DFT results

* B2NSb (Amm2, #38), in the B2NAs lattice: r2SCAN+D3(BJ) density of electronic states g(E) within roughly 0.4 eV on either side of the Fermi level 0.174 states/eV per atom